DFT results

compound  symmetry  case  functional  remark  result
Zn2CdSeTe2  P3m1  -  WC  doubtful: the gap is so narrow that the bands may be crossed or inverted  calculated band gap 0.10 eV
Be2HgCd2Te5  R3m  -  r2SCAN  -  volume 30.1 Å³ per atom
Zn3CdS4  P-4m2  -  AK13  -  mean electronic relative permittivity 4.768; long-wavelength refractive index (mean over directions) 2.184; birefringence (extraordinary less ordinary index) 0.015
CdSnS2  P4/mmm  -  LDA  -  density of states within about 0.2 eV of the Fermi level 0.191 states/eV per atom; mean Fermi velocity 7.043 10⁵ m/s
AgPSnS4  Imma  -  PET-OMAD-S (machine-learned potential)  without LO-TO splitting  highest zone-center phonon frequency 364 cm⁻¹
SnTaZrTe6  P3m1  -  HSE06+D3(BJ)  -  lowest optical phonon at the zone centre (negative if imaginary) 25.49 cm⁻¹
HgMgSe2  I-42d  +2% uniaxial strain along [001], other dimensions held  GLLB-SC  -  calculated smallest direct gap 1.814 eV
BaLaCoO4  I4mm  -  optB88-vdW  -  density of states within about 0.2 eV of the Fermi level 0.405 states/eV per atom; spin polarisation near the Fermi level -71.56 %; largest spin moment on one atom 1.884 μB